DFT results

crystal  space group  system  functional  remark  ΔE_sub [eV]
Mo2CoNiSi2  R3m  Sn substituting for Si (4-fold site), 1 in 8  r2SCAN  -  0.85
hexagonal Zr5AlC2  P-6m2, no. 187  substitutional Zn on the Al site (Zn_Al), 1 in 4  r2SCAN  -  0.67
rhombohedral InGaZnO4 (IGZO)  R3m, no. 160  substitutional Nb on the Zn site (Nb_Zn), 1 in 4  HSE06  doubtful: it includes the strain energy of another functional's geometry  0.74
CrB-type NbB  Cmcm  Pt substituting for Nb, 1 in 14  LDA  doubtful: it includes the strain energy of another functional's geometry  2.23
orthorhombic Y2FePt3Si4  C222, no. 21  substitutional Ga on the Si site (Ga_Si) (site 1 of 3), 1 in 12  r2SCAN+SOC  doubtful: it includes the strain energy of another functional's geometry  0.08
minium (red lead)  -  substitutional Mn on the Pb site (Mn_Pb) (3-fold site), 1 in 12  r2SCAN  -  -0.37
rhombohedral La3AlN  R-3m, no. 166  substitutional O on the N site (O_N), 1 in 7  PBEsol  -  -3.09
hexagonal Sc2Al  P63/mmc, no. 194  substitutional Ga on the Al site (Ga_Al), 1 in 12  PBEsol  -  -0.49
tetragonal Nb2Ga3Al3  P-4m2, no. 115  substitutional Zr on the Nb site (Zr_Nb), 1 in 8  r2SCAN  doubtful  -0.25
tetragonal Nb3Au  P4/mmm, no. 123  substitutional Cd on the Au site (Cd_Au), 1 in 8  r2SCAN  -  0.78
trigonal NiAl (nickel monoaluminide)  P-3m1, no. 164  substitutional Ga on the Al site (Ga_Al) (next to 9 Al and 3 Ni), 1 in 27  MACE-MPA-0 (machine-learned potential)  -  0.37
monoclinic GaAl4NAs4  Cm, no. 8  substitutional Si on the As site (Si_As) (site 1 of 4), 1 in 20  HSE06  doubtful: it includes the strain energy of another functional's geometry  2.30
HfSnS4  C2/m  Ti substituting for Sn, 1 in 6  HSE06+D3(BJ)  doubtful: it includes the strain energy of another functional's geometry  -2.86
monoclinic In2PSb  Pm, no. 6  substitutional Pb on the In site (Pb_In) (site 4 of 6), 1 in 12  HSE06  -  1.40
monoclinic In2Si2O7 (indium disilicate)  C2/m, no. 12  substitutional Se on the In site (Se_In), 1 in 6  PBEsol  -  4.83
tetragonal AuO  I41/a, no. 88  substitutional N on the O site (N_O), 1 in 16  r2SCAN+D3(BJ)-ATM  doubtful: it includes the strain energy of another functional's geometry  2.40